Simulation summary

At the transition-state theory on rev-vdW-DF2//r2SCAN+rVV10 level, the reaction APTES → Si(OEt)2(C3H8N)* + OEt* (APTES = (3-aminopropyl)triethoxysilane) on clean (100)-oriented TiN surface (A = 1.16 nm², P = 10 Pa) (remark: this method missed its lab check on sticking probabilities; crowded by its periodic images; the product is barely a minimum) shows a log10 k_r (reverse reaction, k_r in s⁻¹) at 250 °C of 12.0.